Simulation summary

## Sb on Ru's site in amorphous Ru50Zr50, mean over sites
DFT-r2SCAN results
remark: a learned potential made the glass
Sb Bader charge: -0.90 e
Sb Bader volume: 24.2 Å^3
magnetic moment on Sb: 0 μ_B
d<sub>min</sub>(Sb–X), X = any neighbouring atom: 2.69 Å